We ran PET-MAD-S 1.6 (machine-learned potential) on Si<sub>6</sub>GeSn<sub>5</sub> [P3m1] and found that its lowest optical phonon at the zone centre (negative if imaginary) is 33.71 cm⁻¹.
We ran PBEsol on zinc-blende BeS (+2% biaxial strain in the (110) plane, other dimensions held) and found that its lowest optical phonon at the zone centre (negative if imaginary) is 537.2 cm⁻¹.
We ran HISS on YZr<sub>2</sub>N<sub>3</sub> [P-3m1] and found that its lowest optical phonon at the zone centre (negative if imaginary) is 150.7 cm⁻¹.
When Mo<sub>2</sub>VC [P6<sub>3</sub>/mmc] is calculated with PBEsol, the lowest optical phonon at the zone centre (negative if imaginary) is -42.13 cm⁻¹.
We ran r2SCAN on KRbLaYTe<sub>4</sub> [P2/m] (+0.8% biaxial strain in the (001) plane) and found that its lowest optical phonon at the zone centre (negative if imaginary) is 48.10 cm⁻¹.
We ran PBEsol on NiSn [P6<sub>3</sub>/mmc] (on the lattice of AuSn) and found that its lowest optical phonon at the zone centre (negative if imaginary) is 54.98 cm⁻¹.
When CoPd<sub>5</sub> [Cmmm] is calculated with r2SCAN, the lowest optical phonon at the zone centre (negative if imaginary) is 116.3 cm⁻¹.
We ran EAM (force field) on NiAg<sub>2</sub>Cu<sub>3</sub> [P2/m] and found that its lowest optical phonon at the zone centre (negative if imaginary) is 43.40 cm⁻¹.
When Ti<sub>2</sub>RhPtGa<sub>2</sub> [P-6m2] (+2.4% biaxial strain in the (0001) plane, other dimensions held) is calculated with PBEsol, the lowest optical phonon at the zone centre (negative if imaginary) is 49.31 cm⁻¹.
We ran SevenNet-l3i5 (machine-learned potential) on CdGa<sub>2</sub>O<sub>4</sub> [P-42m] and found that its lowest optical phonon at the zone centre (negative if imaginary) is 87.93 cm⁻¹.
We ran r2SCAN on CuIrSnS<sub>4</sub> [Imma] and found that its lowest optical phonon at the zone centre (negative if imaginary) is 79.53 cm⁻¹, its mean lattice thermal conductivity at 300 K is 7.077 W/(m K) and its mean lattice thermal conductivity at 300 K with a single isotope of each element is 7.171 W/(m K).
When MgSn<sub>2</sub>ZnTe<sub>4</sub> [C2/m] is calculated with r2SCAN, the lowest optical phonon at the zone centre (negative if imaginary) is -47.71 cm⁻¹.